Computed values

With GFN1-xTB (tight binding), we obtain for a 2D sheet of NbWS4 a DOS within ~0.2 eV of EF of 0.784 states/eV per atom. With EAM (force field), we obtain for ordered W0.75Mo0.25 (P2/m) (under uniaxial strain of +1.5% in the [100] direction, other dimensions fixed) an energy relative to the unstrained structure of 5.246 meV per atom and a uniaxial tensile stress (negative in compression) of 6.909 GPa.